DFT results

5-layer stack of InSe in AbbA BccB CaaC BccB CaaC stacking, anion positions in capital letters, lowest atomic plane first
functional: optB86b-vdW
remark: not checked against measurements
in-plane lattice parameter a constrained to the monolayer value: 4.022 Å
ΔV (top vacuum − bottom vacuum): -14.0 mV
out-of-plane polarization P_2D (positive upward): -0.124 pC/m

transition state for gas-phase ligand exchange between BCl(CH₃)₂ and Al(CH₃)₃ to give B(CH₃)₃ and Al(CH₃)₂Cl, S = 0 pathway
functional: ωB97X-D3(BJ)
interatomic distance R(Al-Cl) of the incipient bond: 2.43 Å
Al–Cl Mayer bond order (forming bond): 0.41

amorphous indium gallium zinc oxide with an atomic ratio of In:Ga:Zn = 2:1:3, O atom (bonded to 2 In and 2 Zn at 1.98 to 2.35 Å), sample 7, generated by quenching, no defect introduced
functional: LAK on r2SCAN geometries
remark: such values missed their lab check; a learned potential made the glass
¹⁷O quadrupole coupling constant (C_Q): 2.11 MHz

Si(100)-(2×1), with one OH and one H on each dimer, and every OH on the same side of the row, B atom (bonded to 3 C, and to O of the surface) of intact adsorbed BMe3, coverage 0.85 per nm²
functional: PBEsol ΔSCF on r2SCAN+rVV10 geometries
remark: its lab check passed, but had no case like this; the surface is metastable, as it has a lower form
B 1s BE (vs. E_vac of the adsorbate-free surface, one-point calibration to experiment): 193.69 eV

beta-Ga2O3 in C2/m, Pb on Ga's site, octahedral Ga site, charge +1, no free-carrier scattering, 1e20 defects/cm³, averaged over directions
functional: PBEsol (partly with r2SCAN force constants) + T-matrix and Boltzmann transport
remark: the same calculation in r2SCAN missed its lab check on dopants that give free carriers; the defect's scattering is probably a little low
lattice contribution to the thermal conductivity at 200 K: 19.1 W/m-K
lattice contribution to the thermal conductivity at 400 K: 9.86 W/m-K
lattice contribution to the thermal conductivity at 600 K: 6.79 W/m-K

GaN(101̄0) passivated by one NH₂ on each outermost Ga and one H on each outermost N, with 6.1 HCl per nm² adsorbed, reaction HCl(g) → HCl(surface, split or whole), 0.99 nm² slab cell
functional: HSE06//r2SCAN+rVV10
remark: not checked against measurements
average reaction energy from zero to this coverage: -1.25 eV
mean differential reaction energy over the coverage step from 4.1 per nm² to this coverage: -0.89 eV

water attack on the SiN_x model cluster Si(NH₂)₃-NH₂ in the aqueous phase with rupture of the Si–N bond, etchant at 1 mol/L, no additional explicit waters, associative path
functional: r2SCAN-D4/SMD//B3LYP-D4
remark: this method missed its lab check
ΔGRC relative to isolated reactants (T = 25 °C): 0.7 kJ mol⁻¹
ΔG‡(TS1) vs. separated reactants (Si–O formation + H transfer, 25 °C): 93.2 kJ mol⁻¹
ΔG(separated reactants → intermediate adduct) at 25 °C: -3.5 kJ mol⁻¹
relative free energy of TS2 at 25 °C (Si-N cleavage, separated reactants taken as zero): -0.5 kJ mol⁻¹
Gibbs free energy change from the separated reactants to the product complex at 25 °C: -47.2 kJ mol⁻¹

amorphous GeSe, reaction Ge-Ge + H2 → Ge-H + H-Ge of one molecule with one Ge-Ge bond, lowest found in a search over such bonds
functional: r2SCAN on r2SCAN+rVV10 geometries
remark: the same calculation in r2SCAN+rVV10 missed its lab check on reaction energies; a learned potential made the glass
net reaction energy E_rxn (reference: molecule in vacuum and empty glass matrix, negative values favorable): 0.30 eV